Calculated properties

crystal, space group, system, theory, remark, result
Bi2 Pd2 Sr1, #2, "Sb-for-Bi substitution (5-fold site), 1 out of 12", HSE, -, density of states within about 0.4 eV of the Fermi level 0.380 states/eV per atom
La3In5, Cmcm, "Sn substituting for In (site 3 of 3), 1 in 20", r²SCAN, -, density of states within about 0.4 eV of the Fermi level 0.651 states/eV per atom
FeB-type zirconium monogermanide, -, -, r2SCAN+SOC, "doubtful: the average over energy may be far from the value at the Fermi level itself, and can even change the other way", density of states within about 0.4 eV of the Fermi level 0.290 states/eV per atom
C6 Mo1 Si2 Ta3, #156, "neutral Ta vacancy (site 1 of 3), calculated in a cell of 48 atoms", r2SCAN+rVV10, -, density of states within about 0.4 eV of the Fermi level 0.378 states/eV per atom
ordered Nb₂Se₀.₂₅S₀.₇₅, #107, -, r²SCAN, -, density of states within about 0.4 eV of the Fermi level 0.548 states/eV per atom
S2 Se6 Ta1 W3, #187, -, HSE06+D3(BJ), -, density of states within about 0.4 eV of the Fermi level 0.143 states/eV per atom
In7 Sn3, #186, -, vdW-DF2, -, density of states within about 0.4 eV of the Fermi level 0.621 states/eV per atom
MgPt2, I41/amd, "Zn substituting for Mg, 1 in 8", r2SCAN+rVV10, -, density of states within about 0.4 eV of the Fermi level 0.425 states/eV per atom
Ir1 Pt3 Sb8, #148, "neutral He interstitial defect, calculated in a cell of 24 atoms", r²SCAN, -, density of states within about 0.4 eV of the Fermi level 0.353 states/eV per atom
Ag6 In1 Sn1, #187, "Sb-for-Sn substitution, 1 out of 6", HSE, -, density of states within about 0.4 eV of the Fermi level 0.249 states/eV per atom
As1 Ba4, #166, "La-for-Ba substitution (12-fold site), 1 out of 28", TM, -, density of states within about 0.4 eV of the Fermi level 1.375 states/eV per atom
Hf3Ge2, P4/mbm, "Au substituting for Hf (6-fold site), 1 in 18", HSE, -, density of states within about 0.4 eV of the Fermi level 0.420 states/eV per atom
Ge1 Mn2, #194, "Sb-for-Ge substitution, 1 out of 12", BEEF-vdW, -, density of states within about 0.4 eV of the Fermi level 0.914 states/eV per atom; spin polarisation near the Fermi level -12.10 %; net spin moment of the cell 50.79 μB; largest spin moment on one atom 2.404 μB
Ga2Al3O8, C2/m, "S substituting for O (site 1 of 3), 1 in 16", mBEEF, -, density of states within about 0.4 eV of the Fermi level 0.336 states/eV per atom
La2Au4ZnGa3, P-4m2, "Cd substituting for Ga (5-fold site), 1 in 12", HSE, -, density of states within about 0.4 eV of the Fermi level 0.455 states/eV per atom
vanadium aluminium carbide MAX phase, #194, "Cu-for-Al substitution, 12.5% Cu substitution", SG4, -, density of states within about 0.4 eV of the Fermi level 0.572 states/eV per atom